(001)-oriented polar orthorhombic Hf0.5Zr0.5O2 (space group Pca2_1) between short-circuited titanium-terminated TiN(111) electrodes, 8 cation planes thick, ordered alloy, rock-salt TiN strained to fit the film, abrupt single-domain model, polarization counted from cubic fluorite, with Nb in place of all the outermost cations and 1/2 O added for each outermost cation at its top interface, polarized away from the top interface by PBEsol on r²SCAN+rVV10 geometries (remark: the same calculation in HSE06 missed its lab check; the film became distorted at an interface) -> electron barrier (interface that the polarization points away from) 1.43 eV, electron barrier (interface that the polarization points toward) 0.25 eV, hole barrier (interface that the polarization points away from) 2.58 eV, hole barrier (interface that the polarization points toward) 3.75 eV
a shorted capacitor of tetragonal (P4mm) KNbO3 (001) between SrO-ended SrMoO3(001) electrodes, 17 cation planes thick, ending in NbO2, cubic perovskite SrMoO3 strained to fit the film, started as one domain, polarity named as it started by r²SCAN+rVV10 (remark: the same calculation in HSE06 missed its lab check; the film split into two opposed domains, so its polarization and field are only means; sensitive to the k-mesh; carriers spilled into the film in r2SCAN+rVV10, so barriers and fields reflect a pinned band edge, not the interface; rough, as the potential in the film isn't linear) -> electron barrier (interface that the polarization points away from) -0.38 eV, electron barrier (interface that the polarization points toward) -0.38 eV, hole barrier (interface that the polarization points away from) 2.33 eV, hole barrier (interface that the polarization points toward) 2.33 eV
shorted capacitor of polar (Pca21) ZrO2 (001) on Ti-ended TiN(111) and under Mo(110), 8 cation planes thick, rock-salt TiN and bcc Mo strained to fit the film, abrupt single-domain model, polarization counted from cubic fluorite, polarized away from the top interface by LDA on r²SCAN+rVV10 geometries (remark: the same calculation in HSE06 missed its lab check; a band edge is near the Fermi level in r2SCAN+rVV10, so carriers may spill into the film; electrons in the film probably pin an interface's barrier) -> electron barrier (interface that the polarization points away from) 1.09 eV, electron barrier (interface that the polarization points toward) 0.20 eV, hole barrier (interface that the polarization points away from) 2.74 eV, hole barrier (interface that the polarization points toward) 3.62 eV
slab of Pca2_1 Hf0.5Zr0.5O2(001) in contact on both sides with the Si face of short-circuited CoSi2(001) electrodes, 8 cation planes thick, ordered alloy, fluorite-type CoSi2 strained to fit the film, abrupt single-domain model, polarization counted from cubic fluorite, with 1/2 N added for each outermost cation at its top interface, polarized away from the top interface by PBEsol with a finer k-mesh on r²SCAN+rVV10 geometries (remark: the same calculation in HSE06 missed its lab check; the electrode is strained by up to 5.1%) -> electron barrier (interface that the polarization points away from) 1.02 eV, electron barrier (interface that the polarization points toward) 1.29 eV, hole barrier (interface that the polarization points away from) 2.99 eV, hole barrier (interface that the polarization points toward) 2.72 eV
polar o-phase (Pca21) Hf0.5Zr0.5O2 (111) layer between two grounded Pt (111) contacts, 6 cation planes thick, ordered alloy, fcc Pt strained to fit the film, abrupt single-domain model, polarization counted from cubic fluorite, with Y in place of all the outermost cations and 1/2 O removed for each outermost cation at its top interface, polarized away from the top interface by PBEsol on r²SCAN+rVV10 geometries (remark: the same calculation in HSE06 missed its lab check) -> electron barrier (interface that the polarization points away from) 3.02 eV, electron barrier (interface that the polarization points toward) 2.12 eV, hole barrier (interface that the polarization points away from) 0.99 eV, hole barrier (interface that the polarization points toward) 1.88 eV
shorted MIM capacitor with a wurtzite Al0.67Sc0.33N(0001) dielectric and Mo(110) electrodes, 8 cation planes thick, ordered alloy with zigzag chains of the rarer cation, bcc Mo strained to fit the film, abrupt single-domain model, with Pt in place of the metal of the electrode's first plane at its top interface, polarized toward the top interface by RPBE on r²SCAN+rVV10 geometries (remark: the same calculation in HSE06 missed its lab check; an electrode reconstructed) -> electron barrier (interface that the polarization points away from) 0.90 eV, electron barrier (interface that the polarization points toward) 1.44 eV, hole barrier (interface that the polarization points away from) 2.12 eV, hole barrier (interface that the polarization points toward) 1.58 eV
polar o-phase (Pca21) Hf0.5Zr0.5O2 (001) layer between two grounded Nb (001) contacts, thickness 8 cation planes, chemically ordered alloy, bcc-Nb strained in plane to the ferroelectric, atomically sharp interfaces, monodomain, polarization with respect to the cubic fluorite phase by PBEsol with a finer k-mesh on r²SCAN+rVV10 geometries (remark: the same calculation in HSE06 missed its lab check) -> electron barrier (interface that the polarization points away from) 1.16 eV, electron barrier (interface that the polarization points toward) 0.89 eV, hole barrier (interface that the polarization points away from) 2.88 eV, hole barrier (interface that the polarization points toward) 3.15 eV
wurtzite Zn0.67Mg0.33O(0001) film sandwiched between N-terminated HfN(111) electrodes under short-circuit conditions, 8-cation-plane alloy slab with ordered zigzag chains of the minor cation, HfN in the NaCl structure epitaxially strained to the slab, atomically abrupt contacts, no domain walls by HSE06 band edges on the r²SCAN+rVV10 line-up (remark: this method missed its lab check; an electrode reconstructed; a band edge is near the Fermi level in r2SCAN+rVV10, so carriers may spill into the film) -> electron barrier (interface that the polarization points away from) 1.16 eV, electron barrier (interface that the polarization points toward) 0.48 eV, hole barrier (interface that the polarization points away from) 2.31 eV, hole barrier (interface that the polarization points toward) 2.99 eV